Task: estimate the r²SCAN + one-dimensional multiphonon theory with HSE06 coupling result for Ag on Ga's site in CuAu-I ordered InGaAs2 (P-4m2) (net spin 1 μB at charge -1 and 0 μB at charge -2) (remark: one charge would lose its carrier to a band; from an extrapolated curve; other routes probably dominate; depends on where the coupling is taken; such values missed their lab check badly, and real capture can be far faster).
Answer: direct multiphonon capture cross-section at 300 K (hole capture at charge -2) 1.1e-19 cm²

Q: What does r²SCAN-D4/SMD//B3LYP-D4 give for Ta-O bond breaking by H3PO4(aq) in Ta2O5 modeled as a TaO(OH)2-OTaO(OH)2 cluster (6 additional explicit H₂O, etchant at 1 mol L⁻¹, path starting with binding of the new group at the metal center) (remark: this method missed its lab check; the metal has fewer neighbors than in many solids, so may react far more easily than its film; the metal may hold too few waters; ωB97M-V's barriers on metals are below measured ones; forms with a further bridge, which can be much lower, were left out)?
A: The Gibbs energy barrier at 25 °C (largest rise from the reactants or any minimum reached first) is 64.5 kJ/mol and the log10 of the Eyring rate per bond in s⁻¹ (25 °C, 1 mol/L of etchant) is 1.5.

Q: What does r²SCAN on r²SCAN+rVV10 geometries give for an I atom (in H2ISi; bonded to Si, and to Cu of the surface) of reacted SiH2I2 (split into H2ISi (on Cu and O) and I (on Cu)) on bare Cu2O(111) (coverage 0.81 per nm²) (remark: another termination may be more stable; the surface is metastable, as it has a lower form; includes a rearrangement of the slab; other products may be lower)?
A: The Bader charge of I (ground state) is -0.42 e, the Bader charge of I (with the core hole, counting its charge) is 0.10 e and the adsorbate's gain of Bader electrons with the core hole (which overstates the charge transfer) is 0.35.

Task: estimate the RPBE//r²SCAN+rVV10 result for the etch step (*N)2(*NH)SiF + F2(g) → (*N)2SiF2···*NHF (F2 adding across the Si-N back bond (to *NH)) on amorphous Si3N4 with 4.3 F and 4.3 NH per nm² (at the Si that starts bonded to F at 1.59, N at 1.69, N at 1.80 and N at 1.84 Å, 1.16 nm² cell) (remark: not checked against measurements; its edge-sharing tetrahedra may be unusually reactive; one patch of a glass that a learned potential made; one site of one small amorphous model; other bonds change too; the surface is metastable, as it has a lower form).
Answer: reaction energy (from the separated reactants to the product) -4.57 eV

Task: estimate the HSE06+D3(BJ) result for a vacant O site near the amorphous SiO2/monolayer MoS2 interface (2-coordinated site (all Si) in amorphous SiO2, 7.5 Å away from interface 1) (remark: one site in one model; one charge is only metastable; this method missed its lab check; includes rebonding).
Answer: mass-weighted displacement ΔQ between the charge states (+1/0) 14.4 amu^½ Å

Q: What does transition-state theory on rev-vdW-DF2//r²SCAN+rVV10 give for the reaction O-H* + O-Ga(OH)2* → (O)2Ga(OH)* + H2O (condensation; following O-H* + GaMe3 → O-GaMe2* + CH4 and then O-GaMe2* + H2O → O-GaMe(OH)* + CH4 and then O-GaMe(OH)* + H2O → O-Ga(OH)2* + CH4; the grafted Ga is bonded to one O and one OH of the surface) on hydroxylated monoclinic HfO2(-111), with 2.3 terminal OH and 2.3 bridging OH per nm² (1.31 nm² cell) (remark: not checked against measurements; the products lie above the transition state)?
A: The log10 of the rate constant of crossing the barrier in s⁻¹ (100 °C) is -2.9, the log10 of the rate constant of crossing the barrier in s⁻¹ (200 °C) is 0.3, the log10 of the rate constant of crossing the barrier in s⁻¹ (300 °C) is 2.4 and the log10 of the rate constant of crossing the barrier in s⁻¹ (400 °C) is 3.9.

Task: estimate the HSE06 on r²SCAN geometries result for a Zn atom (bonded to 4 O; 3.61 Å from the defect) at an O vacancy (charge 0; the missing O was bonded to 1 Ga and 3 Zn; nearest metals Zn at 1.6 Å, Ga at 1.6 Å, Zn at 1.8 Å, Ga at 3.0 Å and Zn at 3.0 Å) in amorphous Ga-Zn oxide (Ga:Zn = 1:1) (remark: such values missed their lab check; a learned potential made the glass; the sign means little, as η is near 1).
Answer: quadrupole coupling C_Q of ⁶⁷Zn -12.4 MHz

Task: estimate the hybrid DFT (HSE06) result for B on Ge's site next to Si on Ge's site in diamond-cubic Ge (Fd-3m) (at the measured lattice, charge -1, C3v symmetry, local vibrational mode: the 2nd highest of 4, 2-fold degenerate).
Answer: harmonic wavenumber (64-site cell, one k-point) 553 cm-1

Q: What does optB88-vdW on rev-vdW-DF2 geometries give for an ordered monolayer of the carboxylic acid C19H38O2 (R-COOH → RCOO* + ½ H2, R = octadecyl) on bare Co(0001) (5.44 molecules per nm², 2 per cell) (remark: this kind of calculation missed its lab check; such changes were mostly too negative; noisy by about 0.05 eV)?
A: The change in work function on coating is -1.50 eV.

Task: estimate the PBEsol (partly with r²SCAN force constants) + T-matrix and Boltzmann transport result for Re at the Mg position (ReMg) in periclase (MgO) (q = +2, S = 3/2, without phonon–carrier scattering, n_def = 1×10²⁰ cm⁻³) (remark: the same calculation in r2SCAN missed its lab check on dopants that give free carriers; the defect's scattering is probably a little low; leaves out scattering by the defect's spin or reorientation).
Answer: lattice thermal conductivity at 300 K (free paths limited by boundaries to 20 nm) 15.9 W/(m K), lattice thermal conductivity at 300 K (free paths limited by boundaries to 100 nm) 23.4 W/(m K) and lattice thermal conductivity at 300 K (free paths limited by boundaries to 1000 nm) 29.4 W/(m K)

Task: estimate the PBEsol on r²SCAN geometries result for Bi migration by the vacancy mechanism in TiC (Fm-3m) (on Ti's site, paired with a vacancy of Ti) (remark: not checked against measurements; a lower path may be missing; activation energies built on it missed their lab check).
Answer: migration barrier (in all three dimensions) 6.00 eV and top of the highest hop in which the guest moves (above the lowest guest-vacancy pair) 6.00 eV

Task: estimate the PBEsol ΔSCF on r²SCAN+rVV10 geometries result for a C atom (bonded to 3 H and C) of intact adsorbed EtOH on clean In2O3(111) (bixbyite, space group Ia-3) (0.56 nm⁻² coverage).
Answer: core-level C 1s binding energy (from the vacuum level of the adsorbate-free surface, calibrated to one measured line) 290.47 eV